Computed values

formula & symmetry & functional & CIELAB lightness & CIE a* & CIE b* & C* value in CIELAB color space \\
\hline
CuPt$_{2}$TiLa & I$\bar{4}$m2 & r2SCAN meta-GGA & 76 & -1 & -1 & 1 \\
MnCu$_{3}$S$_{4}$ & I$\bar{4}$2m & r2SCAN meta-GGA & 52 & -15 & -18 & 24 \\
Au$_{4}$HfMg & C2/m & r2SCAN meta-GGA & 75 & -1 & 4 & 4 \\
La3Au8Al3 & C2/m & r2SCAN meta-GGA & 79 & 0.00 & 3 & 3 \\
Ta2WMn & Pmma & r2SCAN meta-GGA & 80 & -1 & 0.00 & 1 \\
IrLa$_{2}$Te & R3m & r2SCAN+rVV10 & 69 & 0.00 & -6 & 6 \\
Ga$_{3}$Au$_{4}$Sb$_{3}$ & P3m1 & r2SCAN meta-GGA & 88 & 1 & 1 & 1 \\
Co5Zn3 & Cmmm & r2SCAN meta-GGA & 83 & 1 & 4 & 4 \\
CuHfLa & P4/nmm & r2SCAN meta-GGA & 81 & 3 & 2 & 3 \\
Ga$_{8}$Zn$_{2}$Ag & C2/m & r2SCAN meta-GGA & 90 & 1 & -1 & 1 \\
Sc$_{6}$BiSe$_{3}$S$_{2}$ & C2/m & r2SCAN meta-GGA & 62 & 5 & 1 & 5 \\
Mn3Sn2Se2 & R-3m & r2SCAN meta-GGA & 74 & 1 & 3 & 3 \\
AuPd & Pm$\bar{3}$m & r2SCAN meta-GGA & 82 & 1 & 8 & 8 \\
NiBa$_{2}$AsN & P4/mmm & r2SCAN meta-GGA & 71 & -2 & 13 & 13 \\
D019 Al$_{3}$Y & - & r2SCAN meta-GGA & 81 & -1 & -3 & 3 \\
Zr$_{5}$C$_{4}$N & Immm & r2SCAN meta-GGA & 68 & 1 & 1 & 1 \\